Q: What does r²SCAN+SOC give for Ti2FeNiIr2Al2 (P-4m2)?
A: The orbital moments (spins along c, Fe) is 0.023 μB, the orbital moments (spins along c, Ni) is 0.009 μB, the orbital moments (spins along a, Fe) is 0.023 μB and the orbital moments (spins along a, Ni) is 0.008 μB.

Q: What does r²SCAN+SOC give for Ti6CoBi2 (P-62m)?
A: The orbital moments (spins along c, Co) is 0.017 μB.